{"formula": "Fe3Ni3Si2", "sg": "Pmmm, no. 47", "case": "-2% (100) biaxial strain", "xc": "MACE-MPA-0 (machine-learned potential)", "mean atomic volume [Å^3/atom]": 11}
{"formula": "Cr4Ir7Si6", "sg": "Im-3m", "xc": "DFT (PBE)", "formation energy [eV atom⁻¹]": -0.4}
{"formula": "GeWO5", "sg": "Pmma, no. 51", "case": "+1% uniaxial strain parallel to [100]", "xc": "DFT (PBE)", "E(ε) − E(0) [meV per atom]": 0.808, "stress along the uniaxial loading direction (positive for tension) [GPa]": 2.514}
{"formula": "Ti3TaSi8", "sg": "C222", "xc": "DFT (PBE)", "density of states N(E) averaged over approximately E_F ± 0.4 eV [states/eV per atom]": 0.284}